Calculated properties

With r²SCAN+rVV10, we obtain for the reaction Hf(NMe2)4 → HfC8H24N4(H)* (in which the surface's O-H bond parts, with what it took from the surface in brackets; Hf(NMe2)4 = tetrakis(dimethylamido)hafnium) at a full inhibitor layer of trichloro(propyl)silane (bound by Si(nPr)Cl3 + H* → SiC3H7Cl2* + HCl; 2.5 per nm²), less one molecule per cell, on OH-terminated amorphous HfO2 (6.7 OH nm⁻²) (1.19 nm² of surface per supercell) (remark: one patch of a glass that a learned potential made) a Bader charge of the reacting O atom at the transition state of -1.32 e, a Bader charge of the reacting H atom at the transition state of 0.57 e and a Bader charge of the reacting N atom at the transition state of -1.22 e.
With rev-vdW-DF2 on r²SCAN+rVV10 geometries, we obtain for the reaction Si-O + H2O → Si-OH + H-O of one molecule with one Si-O bond in methyl-terminated OSG (SiCOH) with Me/Si ≈ 0.67 (Si27C18O45H54 cell) (at one 1.64 Å bond selected for a low product energy, attacked Si coordinated by 3 O and 1 C, leaving O by 2 Si, Si–O–Si angle 140°) (remark: barely checked against measurements; the glass is a bond-switching model; probably about 0.2 eV too low, to judge by coupled cluster on molecules) a TS energy (relative to the isolated molecule and bare glass) of 1.26 eV and an activation energy Ea from the lowest-energy pre-reaction state at the bond of 1.57 eV.
With DFT-LDA, we obtain for vacancy-compensated Y-doped ZrO2 in the antipolar Pbca structure, 6.25% Y on cation sites, 1.56% V_O on O sites (in-plane lattice fixed to the polar phase's (111) plane at +2% biaxial strain, most stable orientation of this phase, one Zr30Y2O63 special quasirandom structure) (remark: not checked against measurements) a relative energy with respect to the ferroelectric Pca2_1 film of -4.6 meV per formula unit.
Calculations on the reaction Si-N + HF → Si-F + H-N of one molecule with one Si-N bond in silicon-rich hydrogenated amorphous silicon nitride (SiN:H) with 13% H (modelled as Si52N56H16) (at one 1.75 Å bond picked for a low transition state, with the attacked Si bonded to 3 N and 1 Si, and the leaving N to 3 Si at angles of 113° and 116° to the bond, in the product) with r²SCAN+rVV10 (remark: the glass is a bond-switching model; the attacked bond doesn't fully break) yield a Bader atomic charge Q of the attacked silicon centre of 2.35 e, an atoms-in-molecules (AIM) net charge of the leaving nitrogen of -2.02 e, a q_Bader(F of the molecule) of -0.88 e and a transferred-H Bader charge of 0.46 e.
Calculations on the surface reaction CoCl2(ads) + B(ads) → CoCl(ads) + BCl(ads) on Co(0001) with RPBE//rev-vdW-DF2 (remark: this method puts whole depositions too far uphill) yield a reaction energy for separately adsorbed reactants and products of -0.78 eV.
With rev-vdW-DF2, we obtain for the reaction CH3CH* → CH3* + CH* on Ru/Si-terminated CsCl-type RuSi(110) (remark: this method missed its lab check) an Ea from the adsorbed reactant of 1.11 eV.
Calculations on the silicon–manganese neutral-atom pair in isolation (lowest-energy electronic solution found) with scalar-relativistic r²SCAN yield an E_HOMO at R = 0.15 Å of -4.14 eV, an E_HOMO at R = 0.2 Å of -3.95 eV, an E_HOMO at R = 0.25 Å of -3.40 eV, an E_HOMO at R = 0.3 Å of -5.80 eV, an E_HOMO at R = 0.35 Å of -5.60 eV and an E_HOMO at R = 0.4 Å of -5.45 eV.
Calculations on polar orthorhombic (Pca21) Hf0.5Zr0.5O2 with Ca on 6.25% of the cation sites and W on 6.25% of the cation sites (stress-free, one quasi-random Hf14Zr14Ca2W2O64 cell) with DFT (PBEsol) (remark: not checked against measurements) yield a polycrystalline bulk modulus in the Hill approximation of 196 GPa and a polycrystalline shear modulus in the Hill approximation of 99 GPa.
Calculations on a C atom (bonded to 2 H, O and C; one of 4 alike) of gaseous tetraethoxozirconium (Zr(OEt)4) (free gas-phase molecule) with r²SCAN+rVV10 yield a d(C–H) of 1.10 Å, a d(C–O) of 1.40 Å and a r(C-C) of 1.52 Å.
With r²SCAN+rVV10, we obtain for a near-interface C dangling bond backed by three Si, Al2O3 on 4H-SiC(0001) (1.0 Å into the 4H-SiC from interface 2, the C face, (000-1), of 4H-SiC against Al2O3, total charge 0, reaction: among the atoms of C• + H2, a step that breaks C-H and Al-H and forms C-H, Al-H and Al-H) (remark: one path at one site in one model; a more direct path may be much lower; an end point may not be fully relaxed; more than one step, with one saddle converged; the same calculation in HSE06 missed its lab check) an ETS − E(DB⁰) − E(H2, gas) of 1.51 eV.
Calculations on 4H-SiC (P63mc) with As on 6.25% of the Si sites (3.0×10²¹ cm⁻³) (periodic array of neutral dopants, site beside 4 C (quasi-cubic), at the undoped r2SCAN lattice, site symmetry 3m, no spin-orbit coupling) with LAK on r²SCAN geometries (remark: not checked against measurements; another form is close in energy, and other methods may prefer it) yield a doping-induced energy shift of the bottom level of the split CB edge manifold of -0.200 eV, an unfolded spectral weight of the lowest component of the split conduction band minimum of 81 %, a change in energy on doping of the second-lowest level arising from the conduction band edge splitting of 0.045 eV and a spectral weight (split conduction band edge, 2nd-lowest level) of 13 %.
With r²SCAN+rVV10, we obtain for MoCl5 adsorbed on TiN(111), with a full layer of O in the places of the next N, and H on one O in three (coverage 1.08 per nm², intact) (remark: an idealized termination; a bond of the surface opens) a net Bader charge of the adsorbate of -0.86 e, an adsorption-induced work function change of 2.46 eV and an absolute value of the Hirshfeld magnetic moment on the adsorbate of 1.96 μ_B.
Calculations on e + MoO2Cl2 → O + MoOCl2+ + 2e (dissociative ionization, gas phase) with CCSD(T)//ωB97X-D3(BJ) (remark: not checked against measurements; some of this molecule's thresholds have a large triples correction) yield a thermochemical threshold at 0 K of 15.37 eV.
With r2SCAN meta-GGA, we obtain for the Σ7 (321)[-111] symmetric tilt grain boundary in rock-salt HfN a nearest-neighbour Hf–Hf distance of 2.85 Å, a shortest Hf-N distance of 2.09 Å and a nearest-neighbour N–N distance of 2.89 Å.
With CCSD(T)//ωB97X-D3(BJ), we obtain for the gas-phase dissociative electron attachment e⁻ + AlHPh → AlPh + H⁻ (remark: not checked against measurements) a thermochemical threshold at 0 K of 1.23 eV.
Calculations on the etch step *In + *OH + HBr(g) → *In-Br + H2O(g) (HBr turning OH into H2O, with its Br going to In; once the site has reacted with 1 HBr) on pristine amorphous InGaZnO4 surface (periodic surface cell, 1.16 nm² in area) with rev-vdW-DF2//r²SCAN+rVV10 (remark: not checked against measurements; one patch of a glass that a learned potential made; other bonds change too; the reference surface relaxed to a lower form) yield a reverse activation barrier relative to the adsorbed products of 1.24 eV and a max_(i<j) (Ej − Ei) along the reaction path, including desorption of 1.18 eV.